DFT results

nitrogen incorporated in place of oxygen in an amorphous In-Ga-O network (In-to-Ga ratio of 1 to 5) (O site with original O–Ga bond lengths of 1.89, 1.93, 2.06 and 2.28 Å, E$_F$ at the CBM, referenced to ½N$_2$ and ½O$_2$) was studied in HSE06 hybrid DFT (remark: a learned potential made the glass; not checked against measurements, and a related check on crystals missed; a single hole may be bound too weakly; one site in one model), where its ΔE$_f$ (charge 0) equals 5.05 eV.
The reaction AsH3(g) + H* → AsH2* + H2(g) (exchange with a surface group; the molecule's H atom bonds to the surface group's H atom, and the rest of the molecule stays on the surface) at a surface P atom on H-passivated In$_{0.5}$Ga$_{0.5}$P(001) with a 2×2 reconstruction (one H adsorbed on each dimer, 1.28 nm² slab cell) was studied in rev-vdW-DF2//r²SCAN+rVV10 (remark: not checked against measurements; one random arrangement of the alloy), where its energy of adsorption before reaction, with negative values for bound states equals -0.29 eV, its reaction energy after desorption of the gaseous product, relative to the separated reactants equals 0.28 eV, its E$_{rxn}$ with the gaseous product still adsorbed, relative to the separated reactants equals 0.24 eV and its energy needed to release the adsorbed product into the gas phase equals 0.04 eV.
Mn diffusion along the Cu(111)/Ti-terminated TiN(111) coincidence interface (periodic interface cell with 4:3 surface cells, 30° between the lattices, TiN strain -2.4% × -2.4%) was studied in r2SCAN meta-GGA (remark: this method missed its lab check; an idealized interface), where its Mn_Cu–V_Cu pair migration barrier along [-101] equals 0.57 eV and its Mn_Cu–V_Cu pair migration barrier along [1-21] equals 0.57 eV.
an isolated pair of neutral H and Se atoms (lowest electronic state found, relative to the separate atoms) was studied in scalar-relativistic Hartree-Fock (remark: not checked against measurements), where its interaction energy at a separation of 0.25 Å equals 439.9 eV, its interaction energy at a separation of 0.3 Å equals 288.8 eV, its interaction energy at a separation of 0.35 Å equals 200.2 eV, its interaction energy at a separation of 0.4 Å equals 145.1 eV, its interaction energy at a separation of 0.45 Å equals 108.4 eV and its interaction energy at a separation of 0.5 Å equals 82.58 eV.
gaseous SeH (name: selenium monohydride) was studied in ωB97M-V without VV10//ωB97X-D3(BJ), where its μ$_{tot}$ equals 0.47 D.
Within HSE06 on r²SCAN geometries, a Ga atom (bonded to 4 O; 3.51 Å from the defect) at interstitial H (charge +1; as a hydroxyl; nearest metals Ga at 2.3 Å, Zn at 2.6 Å, Ga at 2.9 Å, In at 3.1 Å and Ga at 3.2 Å) in amorphous In-Ga-Zn oxide (In:Ga:Zn = 2:2:1) (remark: such values missed their lab check; a learned potential made the glass; includes a lasting rearrangement of the glass) is found to have a ⁷¹Ga quadrupole coupling constant (C_Q) of -17.7 MHz.
The reaction O-H* + GaMe3 → O-GaMe2* + CH4 (first ligand exchange) on α-cristobalite SiO2(101) with 4.9 single silanols per nm² (1.63 nm² cell) was studied in transition-state theory on ωB97M-V//r²SCAN+rVV10 with a CCSD(T) cluster correction (remark: r2SCAN+rVV10 missed its lab check on barriers), where its log10 of the rate constant in s⁻¹ from the adsorbed state at 300 °C equals 5.8 and its log10 of the rate constant in s⁻¹ from the adsorbed state at 400 °C equals 6.8.
oxygen vacancy defect in a monoclinic-phase HfO$_2$(010) capacitor with top and bottom TiN(001) electrodes and 3.7 more oxygen atoms per nm² (in monoclinic HfO$_2$, 9.6 Å from the outermost electrode layer at interface 1, site with 4 Hf nearest neighbours, areal density 9.4×10¹³ cm⁻²) was studied in LAK (remark: one site in one model; another charge is nearly as low), where its charge state q(E$_F$ = E$_F$,electrode) equals 0.00 e and its change in the electrode's Bader electron count caused by the defect equals 0.00.
the ionizing electron–Mo(OH)$_2$ collision producing Mo(OH) + OH⁺ + 2e in the gas phase was studied in CCSD(T)//ωB97X-D3(BJ) (remark: not checked against measurements), where its thermodynamic threshold (T = 0 K) equals 17.26 eV.
Sn-doped m-HfO$_2$ (P21/c), 6.25 cat% Sn (zero stress, one Hf$_{30}$Sn$_2$O$_{64}$ special quasirandom structure (SQS)) was studied in DFT-LDA (remark: not checked against measurements), where its mean optical dielectric constant equals 4.98.
A substitutional platinum impurity at the gallium site in β-Ga$_2$O$_3$ (Wyckoff letter i, multiplicity 4, bonded to 6 O, mean bond length 2.00 Å) was studied in DD-RSH-CAM (remark: a lower state may be missing), where its full width at half maximum of the emission band at room temperature for hole capture at charge 0 equals 0.83 eV.
An In atom (bonded to 6 O; 3.60 Å from the defect) at an O vacancy (charge +2; the missing O was bonded to 4 Zn; nearest metals Zn at 1.9 Å, Zn at 2.3 Å, Zn at 2.3 Å, Zn at 2.6 Å and Zn at 3.1 Å) in a-InZnO (In:Zn = 1:5) was studied in LAK on r²SCAN geometries (remark: such values missed their lab check, which had only other elements; a learned potential made the glass), where its ¹¹⁵In NQCC (C_Q) equals 110 MHz.
an individual CO molecule on an unsupported graphene monolayer containing a single-ring six-vacancy cluster with 6 N_C substitutions on its rim was studied in transition-state theory on r²SCAN+rVV10 (remark: not checked against measurements; rough, by a factor of ten or more; no tunnelling), where its log10 of the crossing frequency in s⁻¹ through a single pore from the gas at 1 bar, 25 °C equals 1.6, its log10(A/s⁻¹) for barrier crossing through the sheet, per pore, from the gas at 1 bar and 25 °C equals 4.6, its log10 of the crossing frequency in s⁻¹ through a single pore from the gas at 1 bar, 400 °C equals 3.8 and its log10(A/s⁻¹) for barrier crossing through the sheet, per pore, from the gas at 1 bar and 400 °C equals 5.2.
the surface reaction Al(C$_2$H$_5$)(acac)(ads) → Al(C$_2$H$_5$)(ads) + acac(ads) on Al/Ni-terminated NiAl(110) (acac: acetylacetonate) was studied in RPBE//rev-vdW-DF2, where its barrier height from the adsorbed reactant to the transition state equals 1.28 eV.
The reaction Ge-H* + SiMe3(NMe2) → Ge-SiMe3* + HNMe2 (ligand exchange on a hydrogen-ended surface) on H-passivated Ge(100)-(2×1), each dimer atom bonded to one H (A = 1.28 nm² per surface cell) was studied in RPBE//r²SCAN+rVV10 (remark: not checked against measurements), where its E$_a$ (relative to the adsorbed state) equals 1.08 eV, its E$_{TS}$ − E(separated reactants) equals 1.40 eV, its backward barrier from the adsorbed products equals 1.13 eV and its maximum uphill energy along the full pathway through desorption, from any state to any later one equals 1.40 eV.
Within rev-vdW-DF2//r²SCAN+rVV10, the reaction Ga(CH3)2* + F* + Al(CH3)3(g) → Ga(CH3)3* + AlF(CH3)2(g) at a top Ga atom (originally bonded to 3 N and 3 F) on GaN(0001), with three F for every four top Ga atoms (surface area of 1.40 nm² per cell) (remark: not checked against measurements; a state may be metastable; the polar slab has an unscreened field) is found to have a reaction energy for uptake of the ligand of -0.44 eV.
A gain peak (mostly the symmetric Si-H stretch of SiH2 bonded to C and Ge) in the infrared difference spectrum (after less before, reacting groups only, field normal to the surface, 20 cm-1 line width) of the step SiH3CH3(g) → SiH2CH3* + H* (at neighbouring atoms of two dimers in one row (bare Si and bare Ge)) on (2×1) reconstruction of clean Si(001) (in-plane cell area of 2.4 nm²) was studied in r²SCAN+rVV10 (remark: not checked against measurements; this method's intensities are noisy on Si and Ge, and weak ones by twofold or more; the product may have lower forms), where its IR intensity gain per cell, expressed as a single line of equal peak height equals 34 km/mol.
Within r²SCAN-D4//ωB97X-D3(BJ), the gas-phase dissociative electron attachment e⁻ + ZnEt(iPr) → ZnEt⁻ + iPr (remark: not checked against measurements) is found to have a thermodynamic threshold (T = 0 K) of 1.65 eV.
Within rev-vdW-DF2, Ru_4 on monolayer h-BN (adsorbed without reacting with the surface) (remark: the same calculation in r2SCAN+rVV10 missed its lab check) is found to have an energy of the heaped or upright form less the flat-lying form of -0.14 eV.
Within r2SCAN meta-GGA, an O atom (neighbours Zn at 1.96 Å (which has 4 O), In at 2.12 Å (5 O), In at 2.13 Å (5 O), In at 2.23 Å (5 O); 3.53 Å from the defect) at an O vacancy (charge +2; the missing O was bonded to 4 In; nearest metals In at 1.8 Å, In at 2.3 Å, In at 2.7 Å, In at 2.7 Å and In at 3.4 Å) in amorphous In-Zn oxide (In:Zn = 1:1) (remark: not checked against measurements; a learned potential made the glass; the structure isn't a minimum in HSE06; includes a lasting rearrangement of the glass; without the cell's charged background, about 0.2 eV higher per unit of positive charge; with the core hole its sign may differ) is found to have an O 1s XPS binding energy shift (initial-state approximation) referenced to the mean of all O sites in the defect-free film of 0.37 eV and an O 1s binding energy shift in the initial-state approximation, relative to the same atom without the defect of -0.46 eV.
A substitutional gold impurity at the zirconium site in t-ZrO$_2$ was studied in r2SCAN meta-GGA (remark: this charge state isn't settled), where its Au–O nearest-neighbour bond length for charge +3 equals 1.94 angstrom, its off-center distance of the Au dopant, charge state +3 equals 0.28 angstrom, its Au–O nearest-neighbour bond length for charge -2 equals 2.14 angstrom and its off-center distance of the Au dopant, charge state -2 equals 0.21 angstrom.
oxygen vacancy with incorporated nitrogen near the interface between amorphous Al$_2$O$_3$ and the amorphous InGaZnO$_4$ beneath it (2.5 Å from interface 2 on the amorphous InGaZnO$_4$ side) was studied in TASK (remark: one site in one model; a metastable level in HSE06; the glass itself may hold the carrier; includes a wider rearrangement of the stack; the same calculation in HSE06 missed its lab check), where its 0/-1 trap level above the valence band edge of amorphous InGaZnO$_4$ equals 0.61 eV.
an isolated pair of neutral Ca and Cs atoms (lowest electronic state found, relative to the separate atoms) was studied in scalar-relativistic CCSD(T) (remark: not checked against measurements), where its interaction energy at a separation of 2.8 Å equals 1.755 eV, its interaction energy at a separation of 3 Å equals 1.286 eV, its interaction energy at a separation of 3.25 Å equals 0.810 eV, its interaction energy at a separation of 3.5 Å equals 0.430 eV, its interaction energy at a separation of 3.75 Å equals 0.182 eV and its interaction energy at a separation of 4 Å equals 0.035 eV.
Within HSE06 (partly with r²SCAN force constants) + T-matrix and Boltzmann transport, Al on Ge's site in zinc-blende GeSi in F-43m (ordered model, charge -1, no free-carrier scattering, 1e20 defects/cm³) (remark: the same calculation in r2SCAN missed its lab check on dopants that give free carriers; the real, disordered material conducts heat much less well) is found to have a κ$_{lat}$ at room temperature with boundary scattering (L = 20 nm) of 9.40 W/mK, a κ$_{lat}$ at room temperature with boundary scattering (L = 100 nm) of 22.7 W/mK and a κ$_{lat}$ at room temperature with boundary scattering (L = 1000 nm) of 49.7 W/mK.
Within B3LYP-D4/C-PCM with 12 explicit outer waters, GeF(OH)$_4$⁻ (aq) (TBP geometry, singlet) is found to have an average Ge–F bond length of 1.889 angstrom, a mean Ge–OH bond distance of 1.828 angstrom, a total number of HBs donated to the outer solvating waters of 4 and a total number of HBs accepted from the outer solvating waters of 6.
a slab of Pca2_1 HfO$_2$(001) in contact on both sides with the Si face of short-circuited CoSi$_2$(001) electrodes (8-cation-plane slab, CoSi$_2$ in the fluorite structure epitaxially strained to the slab, atomically abrupt contacts, no domain walls, zero of polarization at cubic fluorite) was studied in LDA on r²SCAN+rVV10 geometries (remark: the same calculation in r2SCAN+rVV10 missed its lab check; the electrode is strained by up to 5.6%; includes any change in the interface's bonding), where its change in electron Schottky barrier height on polarization reversal (P away from minus toward the electrode) equals 0.07 eV.
The antiphase boundary on (110) in ZnTe in F-43m (after sliding sideways from the ideal structure, with 2×10²⁰ free electrons per cm³) was studied in PBEsol on r²SCAN geometries (remark: not checked against measurements), where its planar fault energy equals 1020 mJ/m².
the oxygen–mercury neutral-atom pair in isolation (state: lowest found, energy reference: free atoms) was studied in scalar-relativistic MP2 (remark: not checked against measurements), where its interaction energy at a separation of 1.8 Å equals -0.298 eV and its interaction energy at a separation of 2 Å equals -0.056 eV.
Within ωB97X-D3(BJ), gaseous SO3⁻ (doublet, anion of: sulfur trioxide) is found to have a Hirshfeld atomic charge of S of 0.29 e, a Hirshfeld charge per O atom of -0.43 e, a Hirshfeld ρ$_s$(S) of 0.46 and a Hirshfeld N$_α$ − N$_β$ for each O atom of 0.18.
Within HSE06 ΔSCF on r²SCAN geometries, a defect pair of a substitutional nitrogen impurity at the oxygen site and a vacancy on the oxygen sublattice in alpha-Al$_2$O$_3$ (charge +3, atom: O with 1 N at 1.56 Å and 2 Al at 1.88 Å, 1.6 Å from the defect) (remark: such values missed their lab check) is found to have an O 1s XPS chemical shift relative to the defect-free host of 2.14 eV.
A C atom (bonded to H and 2 C, and to Ir of the surface; C-C 1.43 to 1.48 Å, C-surface Ir 2.28 Å) of intact adsorbed CpH on pristine Ir(111) (at a coverage of 0.98/nm²) was studied in RPBE ΔSCF on r²SCAN+rVV10 geometries (remark: its lab check passed, but had no case like this), where its C 1s core-level binding energy (CLBE, Fermi-level reference, aligned to one measured peak) equals 284.17 eV.
Within r²SCAN+rVV10, fluorinated monoclinic HfO$_2$(001) with a bridging F coverage of 7.6 per nm², in which 5.7 O per nm² have been replaced by 2 F each (surface area of 1.05 nm² per cell) (remark: the starting surface has a lower form) is found to have a total number of ruptured back bonds in the cell of 0.0.